{"compound": "Sc2OsRh", "space_group": "Fm-3m, #225", "method": "r2SCAN", "minimum Sc–Os interatomic distance [Å]": 2.77, "minimum Sc–Rh interatomic distance [Å]": 2.77}